{"formula": "(001)-oriented orthorhombic sodium calcium tantalum oxide Na3Ca2TaO6 surface", "sg": "Fddd", "case": "4.9 Å thick film", "xc": "r2SCAN+rVV10", "surface energy [J/m2]": 1.29}
{"formula": "(001)-oriented orthorhombic intermetallic MgScPt surface", "sg": "Pnma", "case": "8.3 Å thick film", "xc": "PET-MAD-S 1.6 (machine-learned potential)", "surface energy [J/m2]": 1.30}